First-principles data

DD-PBE0 on HSE06 geometries gives interstitial Ni in α-Al2O3 (R-3c) (charge -1, spin 1/2, about C1 symmetry, nucleus: Al with 5 O at 1.79 to 2.15 Å and 1 Ni at 2.18 Å, 2.18 Å from the atom with the most spin) (remark: this charge is never the stable one) a ²⁷Al quadrupolar coupling constant of -10.2 MHz and an integrated spin magnetization in the atom's Voronoi volume of 0.028 electrons.
r2SCAN on HSE06 geometries predicts that Ca on Al's site next to Ti on Al's site in wurtzite AlN (P63mc) (charge +1, spin 1/2, about C1 symmetry, nucleus: Al with 4 N at 1.85 to 1.90 Å, 1.9 Å from the atom with the most spin, the lower in isotropic coupling's size of 2 such) has a ²⁷Al quadrupolar coupling constant of 5.40 MHz and an integrated spin magnetization in the atom's Voronoi volume of -0.006 electrons.
PBEsol on HSE06 geometries predicts that a pair made of a substitutional B impurity at the C site and a substitutional Al impurity at the Si site in 4H-silicon carbide (4H polytype, charge +1, spin 1/2, on the hexagonal site of Si and the quasi-cubic site of C, about Cs symmetry, nucleus: Al with 3 C at 1.93 Å and 1 B at 2.38 Å, part of the defect, 2.38 Å from the atom with the most spin) (remark: this charge is never the stable one; probably depends on the cell's size) has a ²⁷Al quadrupolar coupling constant of 24.7 MHz and an integrated spin magnetization in the atom's Voronoi volume of 0.004 electrons.